Simulation summary

Task: estimate the r2SCAN+rVV10 result for tetragonal CaSnP2 (#122).
Answer: structural energy difference, α-NaFeO2-type minus given structure 7 meV/atom